Computed values

When the reaction CHC(O)CCHCHC* → CCHCHCCO* + CH* on Pt(111) is calculated with rev-vdW-DF2, the r‡(C–C), breaking bond is 1.83 Å, the magnitude of the TS imaginary frequency with the slab atoms held fixed is 463 1/cm, the net Bader charge on the adsorbate in the activated complex is -0.43 e and the ZPE correction to the forward barrier is -0.10 eV.

We ran rev-vdW-DF2 on the reaction CH2C* → CH2* + C* on Al/Cu-terminated η2-CuAl(001) (axes b < c < a) and found that its r‡(C–C), breaking bond is 2.24 Å, its magnitude of the TS imaginary frequency with the slab atoms held fixed is 422 1/cm, its net Bader charge on the adsorbate in the activated complex is -2.75 e and its ZPE correction to the forward barrier is -0.10 eV.

When CHC(C)CH(O)CC* dissociation into CHC(C)CHO* and C2* on Ir(100) is calculated with rev-vdW-DF2, the r‡(C–C), breaking bond is 2.17 Å, the magnitude of the TS imaginary frequency with the slab atoms held fixed is 220 1/cm, the net Bader charge on the adsorbate in the activated complex is -1.29 e and the ZPE correction to the forward barrier is -0.03 eV.

We ran rev-vdW-DF2 on the reaction CH2CH* → CH2* + CH* on Al-terminated D023-ZrAl3(110) and found that its r‡(C–C), breaking bond is 2.19 Å, its magnitude of the TS imaginary frequency with the slab atoms held fixed is 385 1/cm, its net Bader charge on the adsorbate in the activated complex is -2.63 e and its ZPE correction to the forward barrier is -0.15 eV.